DFT results

Compound; System; Functional; Remark; Shortest Nb(adsorbate)–Nb(surface) bond length [Å]; Nearest surface Nb distance from adsorbate C [Å]; Nearest surface Nb distance from adsorbate H [Å]; Nearest surface Nb distance from adsorbate Cl [Å]; d_max(Nb-C) within the adsorbate [Å]; d_max(Nb-Cl) within the adsorbate [Å]
Nb(CH3)3Cl2 adsorbed on Si-terminated NbSi2(10-12) precovered with 16.9 Nb per nm²; 1.53 nm² cell; rev-vdW-DF2; "the surface itself rearranges; the layer rearranges into a lower form than its reference; an adsorbed state may be short-lived; it may split as it lands; the layer is metastable"; 2.69; 2.22; 2.20; 2.48; 2.39; 2.74